Simulation summary

Q: What does HSE06 (relaxed in HSE06) give for a substitutional nitrogen impurity (N_O) in amorphous In-Ga-Zn-O of composition In:Ga:Zn = 4:1:1 (site: O, original bonds: O–In 2.07 Å, O–In 2.10 Å, O–In 2.23 Å) (remark: a learned potential made the glass; not checked against measurements, and a related check on crystals missed; one site in one model)?
A: The ΔE<sub>rxn</sub> of O vacancy filling (½N<sub>2</sub> reference, charge 0 → -1, E<sub>F</sub> = E<sub>C</sub>, negative when favored) is 1.36 eV and the ΔE<sub>rxn</sub> of O vacancy filling (½N<sub>2</sub> reference, charge +2 → -1, E<sub>F</sub> = E<sub>C</sub>, negative when favored) is 1.72 eV.

Q: What does DFT-HSE06 give for a substitutional nitrogen impurity (N_O) in amorphous In-Ga-Zn-O of composition In:Ga:Zn = 1:4:1 (site: O, original bonds: O–Ga 1.85 Å, O–Ga 1.91 Å, O–Ga 2.01 Å) (remark: a learned potential made the glass; not checked against measurements, and a related check on crystals missed; one site in one model)?
A: The ΔE<sub>rxn</sub> of O vacancy filling (½N<sub>2</sub> reference, charge 0 → -1, E<sub>F</sub> = E<sub>C</sub>, negative when favored) is -0.27 eV and the ΔE<sub>rxn</sub> of O vacancy filling (½N<sub>2</sub> reference, charge +2 → -1, E<sub>F</sub> = E<sub>C</sub>, negative when favored) is -0.30 eV.

Q: What does DFT-HSE06 give for one Cl atom replacing one O atom in amorphous Ga-Zn oxide (Ga:Zn atomic ratio 1:1) (O site, originally CN = 3 with r(O–Ga) = 1.83, 1.84 Å and r(O–Zn) = 1.98 Å) (remark: a learned potential made the glass; not checked against measurements; one site in one model)?
A: The ΔE<sub>rxn</sub> of O vacancy filling (½Cl<sub>2</sub> reference, charge 0 → +1, E<sub>F</sub> = E<sub>C</sub>, negative when favored) is -1.17 eV and the ΔE<sub>rxn</sub> of O vacancy filling (½Cl<sub>2</sub> reference, charge +2 → +1, E<sub>F</sub> = E<sub>C</sub>, negative when favored) is -3.15 eV.

Task: estimate the DFT-HSE06 result for one Cl atom replacing one O atom in amorphous In-Ga oxide (In:Ga atomic ratio 2:1) (O site with Ga–O bonds of 1.85 and 2.23 Å and In–O bonds of 2.17 and 2.18 Å before substitution) (remark: a learned potential made the glass; not checked against measurements; one site in one model).
Answer: ΔE<sub>rxn</sub> of O vacancy filling (½Cl<sub>2</sub> reference, charge 0 → +1, E<sub>F</sub> = E<sub>C</sub>, negative when favored) -1.77 eV and ΔE<sub>rxn</sub> of O vacancy filling (½Cl<sub>2</sub> reference, charge +2 → +1, E<sub>F</sub> = E<sub>C</sub>, negative when favored) -1.09 eV

Q: What does DD-PBE0 give for a substitutional fluorine impurity (F_O) in amorphous In-Ga-Zn-O of composition In:Ga:Zn = 2:1:1 (O site, originally CN = 3 with r(O–Ga) = 1.83, 1.88 Å and r(O–In) = 2.12 Å) (remark: a learned potential made the glass; not checked against measurements; one site in one model)?
A: The ΔE<sub>rxn</sub> of O vacancy filling (½F<sub>2</sub> reference, charge 0 → +1, E<sub>F</sub> = E<sub>C</sub>, negative when favored) is -3.94 eV and the ΔE<sub>rxn</sub> of O vacancy filling (½F<sub>2</sub> reference, charge +2 → +1, E<sub>F</sub> = E<sub>C</sub>, negative when favored) is -4.08 eV.

Task: estimate the DFT-HSE06 result for a substitutional nitrogen impurity (N_O) in amorphous In-Ga-Zn-O of composition In:Ga:Zn = 2:1:2 (first shell of the O site before the defect is introduced: Zn at 2.01 Å, In at 2.08, 2.19 and 2.24 Å) (remark: a learned potential made the glass; not checked against measurements, and a related check on crystals missed; one site in one model).
Answer: ΔE<sub>rxn</sub> of O vacancy filling (½N<sub>2</sub> reference, charge 0 → -1, E<sub>F</sub> = E<sub>C</sub>, negative when favored) 0.28 eV and ΔE<sub>rxn</sub> of O vacancy filling (½N<sub>2</sub> reference, charge +2 → -1, E<sub>F</sub> = E<sub>C</sub>, negative when favored) -1.03 eV

Q: What does HSE06 (relaxed in HSE06) give for one Cl atom replacing one O atom in amorphous In-Zn oxide (In:Zn atomic ratio 2:1) (O site originally coordinated by four In atoms at 2.13, 2.17, 2.18 and 2.24 Å) (remark: a learned potential made the glass; not checked against measurements; one site in one model; the glass itself moved as HSE06 relaxed it)?
A: The ΔE<sub>rxn</sub> of O vacancy filling (½Cl<sub>2</sub> reference, charge +2 → +1, E<sub>F</sub> = E<sub>C</sub>, negative when favored) is -0.35 eV.

Q: What does HSE06 (relaxed in HSE06) give for the O-site N dopant in low-density a-InGaZnO<sub>4</sub> (5.53 g/cc) (averaged over sites) (remark: a learned potential made the glass; not checked against measurements, and a related check on crystals missed; the sites that gave a value needn't be typical)?
A: The ΔE<sub>rxn</sub> of O vacancy filling (½N<sub>2</sub> reference, charge 0 → -1, E<sub>F</sub> = E<sub>C</sub>, negative when favored) is 0.51 eV and the ΔE<sub>rxn</sub> of O vacancy filling (½N<sub>2</sub> reference, charge +2 → -1, E<sub>F</sub> = E<sub>C</sub>, negative when favored) is 0.06 eV.

Q: What does DFT-HSE06 give for one N atom replacing one O atom in amorphous In-Ga oxide (In:Ga atomic ratio 1:1) (first shell of the O site before the defect is introduced: Ga at 2.02 Å, In at 2.09, 2.17 and 2.33 Å) (remark: a learned potential made the glass; not checked against measurements, and a related check on crystals missed; one site in one model)?
A: The ΔE<sub>rxn</sub> of O vacancy filling (½N<sub>2</sub> reference, charge 0 → -1, E<sub>F</sub> = E<sub>C</sub>, negative when favored) is -0.12 eV and the ΔE<sub>rxn</sub> of O vacancy filling (½N<sub>2</sub> reference, charge +2 → -1, E<sub>F</sub> = E<sub>C</sub>, negative when favored) is -1.59 eV.

Task: estimate the DFT-r2SCAN result for a substitutional nitrogen impurity (N_O) in amorphous In-Ga-Zn-O of composition In:Ga:Zn = 3:2:1 (site: O, original bonds: O–In 2.08 Å, O–In 2.13 Å, O–In 2.27 Å) (remark: a learned potential made the glass; not checked against measurements, and a related check on crystals missed; one site in one model).
Answer: ΔE<sub>rxn</sub> of O vacancy filling (½N<sub>2</sub> reference, charge 0 → -1, E<sub>F</sub> = E<sub>C</sub>, negative when favored) 0.65 eV and ΔE<sub>rxn</sub> of O vacancy filling (½N<sub>2</sub> reference, charge +2 → -1, E<sub>F</sub> = E<sub>C</sub>, negative when favored) 0.41 eV

Task: estimate the HISS result for one N atom replacing one O atom in amorphous In-Ga oxide (In:Ga atomic ratio 1:2) (site: O, original bonds: O–Ga 1.87 Å, O–Ga 1.88 Å, O–Ga 2.04 Å) (remark: a learned potential made the glass; not checked against measurements, and a related check on crystals missed; one site in one model).
Answer: ΔE<sub>rxn</sub> of O vacancy filling (½N<sub>2</sub> reference, charge 0 → -1, E<sub>F</sub> = E<sub>C</sub>, negative when favored) -1.41 eV and ΔE<sub>rxn</sub> of O vacancy filling (½N<sub>2</sub> reference, charge +2 → -1, E<sub>F</sub> = E<sub>C</sub>, negative when favored) -1.72 eV

Task: estimate the DFT-r2SCAN result for one N atom replacing one O atom in amorphous Ga-Zn oxide (Ga:Zn atomic ratio 5:1) (site: O, original bonds: O–Ga 1.79 Å, O–Ga 1.88 Å, O–Ga 1.91 Å) (remark: a learned potential made the glass; not checked against measurements, and a related check on crystals missed; one site in one model).
Answer: ΔE<sub>rxn</sub> of O vacancy filling (½N<sub>2</sub> reference, charge 0 → -1, E<sub>F</sub> = E<sub>C</sub>, negative when favored) -0.19 eV

Q: What does HISS give for a substitutional fluorine impurity (F_O) in amorphous In-Ga-Zn-O of composition In:Ga:Zn = 1:3:6 (first shell of the O site before the defect is introduced: Ga at 1.87 Å, Zn at 1.97, 2.05 and 2.05 Å) (remark: a learned potential made the glass; not checked against measurements; one site in one model; includes a lasting rearrangement of the glass)?
A: The ΔE<sub>rxn</sub> of O vacancy filling (½F<sub>2</sub> reference, charge 0 → +1, E<sub>F</sub> = E<sub>C</sub>, negative when favored) is -4.70 eV and the ΔE<sub>rxn</sub> of O vacancy filling (½F<sub>2</sub> reference, charge +2 → +1, E<sub>F</sub> = E<sub>C</sub>, negative when favored) is -5.42 eV.

Q: What does HSE06 (relaxed in HSE06) give for a substitutional chlorine impurity (Cl_O) in amorphous In-Ga-Zn-O of composition In:Ga:Zn = 5:1:6 (O site, originally CN = 3 with r(O–Zn) = 1.90, 1.93 Å and r(O–In) = 2.09 Å) (remark: a learned potential made the glass; not checked against measurements; one site in one model; includes a lasting rearrangement of the glass)?
A: The ΔE<sub>rxn</sub> of O vacancy filling (½Cl<sub>2</sub> reference, charge 0 → +1, E<sub>F</sub> = E<sub>C</sub>, negative when favored) is -2.09 eV and the ΔE<sub>rxn</sub> of O vacancy filling (½Cl<sub>2</sub> reference, charge +2 → +1, E<sub>F</sub> = E<sub>C</sub>, negative when favored) is -1.87 eV.

Task: estimate the HISS result for one Cl atom replacing one O atom in amorphous In-Ga oxide (In:Ga atomic ratio 1:5) (site: O, original bonds: O–Ga 1.83 Å, O–Ga 1.95 Å, O–Ga 1.95 Å) (remark: a learned potential made the glass; not checked against measurements; one site in one model).
Answer: ΔE<sub>rxn</sub> of O vacancy filling (½Cl<sub>2</sub> reference, charge 0 → +1, E<sub>F</sub> = E<sub>C</sub>, negative when favored) -2.17 eV and ΔE<sub>rxn</sub> of O vacancy filling (½Cl<sub>2</sub> reference, charge +2 → +1, E<sub>F</sub> = E<sub>C</sub>, negative when favored) -2.67 eV

Task: estimate the DFT-HSE06 result for a substitutional fluorine impurity (F_O) in amorphous In-Ga-Zn-O of composition In:Ga:Zn = 2:1:3 (O site, originally CN = 3 with r(O–Zn) = 1.88, 1.92 Å and r(O–In) = 2.04 Å) (remark: a learned potential made the glass; not checked against measurements; one site in one model).
Answer: ΔE<sub>rxn</sub> of O vacancy filling (½F<sub>2</sub> reference, charge 0 → +1, E<sub>F</sub> = E<sub>C</sub>, negative when favored) -4.17 eV and ΔE<sub>rxn</sub> of O vacancy filling (½F<sub>2</sub> reference, charge +2 → +1, E<sub>F</sub> = E<sub>C</sub>, negative when favored) -4.39 eV